Crystal  Symmetry  System  Functional  Lattice thermal conductivity (a) [W/(m K)]  Lattice thermal conductivity (b) [W/(m K)]  Lattice thermal conductivity (c) [W/(m K)]
triclinic TmWO₄Cl  P1̄, triclinic  temperature: 600 K  r2SCAN meta-GGA  1.3  1.5  1.4
Ho3TaO7  C2221  at 300 K  r2SCAN meta-GGA  2.1  2.3  3.3
Ba3NiNb2O9  P-3m1  at 600 K  r²SCAN+U  2.9  2.9  2.6
orthorhombic NbOF₃  Cmcm, orthorhombic  temperature: 300 K  r²SCAN+rVV10  1.3  5.5  7.0